1. Sc₃CuPt [P2/m]: DFT (LDA) (remark: doubtful: it includes the strain energy of another functional's geometry) enthalpy of formation -0.55 eV per atom
2. LiZn₂AlSe₄ [I4̄]: DFT-HSE06 enthalpy of formation -1.05 eV per atom
3. Ti₃Cu₅ [Cmmm]: BEEF-vdW (remark: doubtful: it includes the strain energy of another functional's geometry) enthalpy of formation 0.03 eV per atom
4. Mg2Hf2SnO8 [C2/m]: SevenNet-0 (machine-learned potential) enthalpy of formation -2.79 eV per atom